Within HSE06, tetragonal PtNi8(100) [I4/mmm] (11.2 Å thick) is found to have a computed energy band gap of 0.00 eV.